Calculated properties

compound; space group; system; functional; remark; result
Zr2Hf2PtSe10; P3m1; -; r2SCAN+rVV10; -; "cell parameter a 3.757 Å; cell length c 30.29 Å; mass density 6.838 g/cm3; mean NN distance 2.646 Å; shortest Se nearest-neighbour distance 2.522 Å; maximum first-shell Se–neighbour separation r_max 2.688 Å"
SO2; P4_2/mnm; -; rev-vdW-DF2; -; "aggregate shear-wave velocity VS 3.649 km s⁻¹; Debye temperature from elastic constants 559.6 K"
Fe2MnPd; Fm-3m; 5 GPa; PBEsol; doubtful; magnetic moment per atom 1.9 μB per atom
SrAgO2; P4/mmm; -; PBEsol; -; cell volume per atom 15 Å³ per atom
CrCo3S4; P-43m; biaxially strained by -1% in the (001) plane; PBEsol; doubtful: the average over energy may be far from the value at the Fermi level itself, and can even change the other way; DOS within ~0.2 eV of EF 0.854 states/eV per atom
YFeGa; P4/nmm; biaxially strained by -2% in the (110) plane; rMS-RPBEl; -; calculated band gap 0.0 eV
Pb2SnO4; I4/mmm; at 3 GPa; HSE06; -; calculated band gap 3.1 eV
Co6SiSb; P4/mmm; -1.5% [001] uniaxial strain; PBEsol; -; cell volume per atom 11 Å³ per atom
Gd6CoTe2; P-62m; -3% strain along the [0001] axis, no transverse cell relaxation; HSE06; doubtful; maximum local spin moment 7.204 Bohr magnetons
NaHg2GaO4; I-42m; -; MACE-MPA-0 (machine-learned potential); -; cell volume per atom 16 Å³ per atom
In3PBi2; P4/mmm; -; PBEsol; -; cell volume per atom 25 Å³ per atom
Ag2ZnSiS2Se2; C2; -; r²SCAN; -; "mass density 4.948 g/cm3; mean NN distance 2.302 Å; cell parameter a 13.38 Å; b lattice parameter 5.375 Å; cell length c 5.409 Å; cell angle beta (conventional cell) 113.5 degrees"